Nb2NClF6 (space group No. 28) by HSE06 hybrid DFT => theoretical direct gap Eg^dir 2.66 eV
Sr2PdO3 (space group No. 71) by a calculation of effective masses (r²SCAN on HSE06's structure, without spin-orbit coupling) (remark: or more) => largest principal effective mass of holes 50 m₀
CsClF (space group I4/mmm) by HSE06, on the structure from r²SCAN, of the electrons alone, at long wavelengths => n_HSE06 1.588, birefringence Δn calculated with HSE06 0.348
BaCaTl (space group No. 107) by DFT (PBEsol) => mean atomic volume 37.6 Å³/atom
strontium lanthanum gallate (space group No. 107) by r2SCAN meta-GGA => D_calc 6.42 g cm⁻³, signed distance to the hull of all other phases (positive above) -5 meV atom⁻¹, cohesive energy per atom 5.84 eV per atom; vs experiment: SrLaGaO4 (K2NiF4 type, I4/mmm): density = 6.388 g/cm³
Cs4SnSiP4 (space group I222) by r²SCAN+rVV10 => ΔHf -0.57 eV per atom
CaAg2S2 (space group No. 164) by r2SCAN meta-GGA => ΔHf -1.04 eV per atom
Rb2AuICl6 (space group No. 65) by r2SCAN meta-GGA => ε_inf 3.05
strontium fluorosilicate (space group No. 166) by r²SCAN+rVV10 => mean atomic volume 11.4 Å³/atom
La2LuSn (space group No. 123) by DFT (PBEsol) => electrical resistivity due to phonon scattering at room temperature along the least resistive direction 63.50 μΩ cm, ρ_max/ρ_min over crystal directions 1.13, ρph(77 K) from Ziman's resistivity formula 15.17 μΩ cm, phonon-limited temperature coefficient of resistivity α (300 K) 0.341 % per K, Drude relaxation time at room temperature 5.4 fs, DFT-PBEsol intraband plasma frequency 3.61 eV
tetragonal thallium pertechnetate by r²SCAN+rVV10 => theoretical volume deformation potential aV of the bandgap 6.96 eV, band gap pressure coefficient -235.6 meV per GPa, theoretical hydrostatic deformation potential of the lowest direct gap (dE_g^dir/dlnV) 6.61 eV
KCu2GaS3 (space group No. 40), element: K by a learned potential, harmonic, on a structure that the potential relaxed and DFT didn't => lowest zone-center optical phonon frequency (MLIP, imaginary shown as negative) 36 cm^-1, highest zone-centre mode wavenumber from an ML force field neglecting LO/TO splitting 428 cm^-1, lowest cell-doubling zone-boundary phonon frequency (MLIP, imaginary modes shown as negative) -15 cm^-1, MLIP minimum phonon frequency ω_min (negative if imaginary, otherwise 0) -15 cm^-1, highest phonon frequency from a machine-learned interatomic potential 438 cm^-1
ordered Hg0.2Zn0.8Te (space group No. 44), temperature: 300, bands: hse06, carriers: electrons, doping: 19 by phonons at Γ and the response to a field (r²SCAN+rVV10) => static relative permittivity supplied to AMSET 12.1, effective polar optical phonon energy ħω_po 17 meV
LiPdH (space group No. 131) by DFT (PBEsol) => D_calc 6.05 g cm⁻³, DOS at EF 0.14 per eV per atom
Lu3Ni2Ir4B3 (space group No. 5) by r2SCAN meta-GGA => D_calc 13.88 g cm⁻³, cohesive energy per atom 6.52 eV per atom, DOS at EF 0.41 per eV per atom
RbSeO2F (space group No. 9) by r2SCAN meta-GGA => ΔHf -1.66 eV per atom
americium(III) chloride (space group No. 176) by time-dependent LDA => main EELS peak energy (TDDFT) 28.3 eV
ordered K1.5Na1.5Sb (space group No. 11), temperature: 300 by Boltzmann equation in PET-MAD, on a structure that the potential relaxed and DFT didn't => off-diagonal share of the lattice thermal conductivity at room temperature in an MLIP-based BTE calculation 32 %, τ_4ph⁻¹/τ_tot⁻¹ for heat-carrying phonons at room temperature (machine-learned potential, Boltzmann equation) 14 %, thermal-conductivity-weighted median phonon mean free path at room temperature from the BTE with a machine-learning interatomic potential 7.6 nm
K4HgAs2 (space group R-3m) by HSE06 hybrid DFT => theoretical direct gap Eg^dir 1.49 eV
Y4Pd3 (space group I-43d) by a learned potential, quasi-harmonic to first order, on a structure that the potential relaxed and DFT didn't => MLIP-predicted c-axis CTE at room temperature 11.2 ppm/°C
InTeCl (space group Pm) by r²SCAN with spin-orbit coupling => Rashba parameter at the conduction band minimum (r2SCAN) 0.01 eV Å, ΔE_valley (VBM, r2SCAN) 0.000 meV
HgV2O6 (space group P-1) by r2SCAN meta-GGA => ε_inf 4.94
V2CoB (space group No. 63) by DFT (PBEsol) => theoretical energy gap 0.00 eV
half-Heusler VRuSb, temperature: 300 by Boltzmann equation in PET-MAD, on a structure that the potential relaxed and DFT didn't => off-diagonal share of the lattice thermal conductivity at room temperature in an MLIP-based BTE calculation 1 %, τ_4ph⁻¹/τ_tot⁻¹ for heat-carrying phonons at room temperature (machine-learned potential, Boltzmann equation) 8 %, thermal-conductivity-weighted median phonon mean free path at room temperature from the BTE with a machine-learning interatomic potential 41.0 nm